Calculated properties

- cubic SrTiO3 (Pm-3m, cubic): r2SCANh E_g (r2SCANh) 3.09 eV; vs observed: band gap 3.2 eV (298 K)
- Ba16HgMn7I48 (P-1, triclinic): r2SCANh E_g (r2SCANh) 2.61 eV
- TbFeO3 (Pnma): r2SCANh (remark: 4f levels left out) E_g (r2SCANh) 3.07 eV, minimum direct gap minus fundamental gap from r2SCANh 0.00 eV
- Ca8Cr7SbF40 (P-1, triclinic): r2SCANh E_g (r2SCANh) 3.81 eV
- α-PbO2-type MnF2: r2SCANh E_g (r2SCANh) 4.28 eV, minimum direct gap minus fundamental gap from r2SCANh 0.16 eV; vs observed: MnF2 (rutile, P42/mnm): band gap 9.0 eV
- inverse trirutile Cr2WO6 (P42/mnm): r2SCANh E_g (r2SCANh) 2.35 eV, minimum direct gap minus fundamental gap from r2SCANh 0.24 eV
- ordered Mn3Sn0.125Si0.875O4F2 (Cm, monoclinic): r2SCANh E_g (r2SCANh) 3.00 eV